DFT results

With DFT (r2SCAN), we obtain for trigonal ScAlPAs (P3m1, No. 156) (remark: without LO-TO splitting) an ω_max(Γ) of 420 cm⁻¹.